[r2SCAN+rVV10] non-polar orthorhombic (Pbcn) HfO2 with Ba on 6.25% of the cation sites and Ta on 12.5% of the cation sites, stress-free, one quasi-random Hf26Ta4Ba2O64 cell (remark: not checked against measurements): short lattice constant of the pseudocubic cell = 4.930 Å, length of the middle pseudocubic axis = 5.229 Å, pseudocubic long-axis length = 5.671 Å
[GGA-PBEsol] Sr-doped polar orthorhombic ZrO2 (Pca2₁) with Sr on 6.25% of cation sites and charge-compensating vacancies on 3.12% of O sites, clamped to the polar phase's (001) plane at +2% biaxial strain, in its own lowest orientation, one quasi-random Zr30Sr2O62 cell (remark: not checked against measurements): short lattice constant of the pseudocubic cell = 5.006 Å, length of the middle pseudocubic axis = 5.158 Å, pseudocubic long-axis length = 5.384 Å
[r2SCAN+rVV10] antipolar orthorhombic (Pbca) HfO2 with Gd on 12.5% of the cation sites and compensating vacancies on 3.12% of the O sites, clamped to the polar phase's (001) plane at 0% biaxial strain, in its own lowest orientation, one quasi-random Hf28Gd4O62 cell (remark: not checked against measurements): short lattice constant of the pseudocubic cell = 5.065 Å, length of the middle pseudocubic axis = 5.112 Å, pseudocubic long-axis length = 5.256 Å
[GGA-PBEsol] antipolar Pbca-Hf0.5Zr0.5O2 with 6.25% of the host cations replaced by aluminum and 6.25% by phosphorus, stress-free, one quasi-random Hf14Zr14Al2P2O64 cell (remark: not checked against measurements): short lattice constant of the pseudocubic cell = 5.014 Å, length of the middle pseudocubic axis = 5.068 Å, pseudocubic long-axis length = 5.164 Å